Computed values

Compound  Symmetry  Case  Theory  Remark  Result
Sr2HfSnO6  P4/mmm  -  r2SCAN  doubtful  hole effective mass (harmonic mean over directions) 1.353 m_0
GeSi5N8  Pm, #6  under biaxial strain of -1.5% in the (100) plane  GFN1-xTB (tight binding)  -  hole effective mass (harmonic mean over directions) 1.831 m_0; strain energy E_s 5.472 meV atom⁻¹; half-trace of the in-plane stress tensor (compression negative) -5.118 GPa
hafnium germanate  P-4m2, #115  -  PBE  doubtful  hole effective mass (harmonic mean over directions) 1.572 m_0
ScIn2BN4  C2/m  -  PBEsol  doubtful  hole effective mass (harmonic mean over directions) 0.634 m_0
Hf2ZrPb3O9  Cmmm, #65  -  PBE+U  doubtful  hole effective mass (harmonic mean over directions) 1.642 m_0
MoTiNa2O6  R3, #146  +3% (0001) biaxial strain, out-of-plane dimension fixed  PBEsol  doubtful  hole effective mass (harmonic mean over directions) 4.718 m_0
BaPbSn2O6  Pmm2  -1% biaxial strain in the (100) plane  PBE  doubtful  hole effective mass (harmonic mean over directions) 1.281 m_0
anhydrite II (anhydrous calcium sulfate)  -  -0.8% [100] uniaxial strain  LDA  -  hole effective mass (harmonic mean over directions) 3.046 m_0; strain energy E_s 0.410 meV atom⁻¹; uniaxial stress σ (positive in tension) -1.326 GPa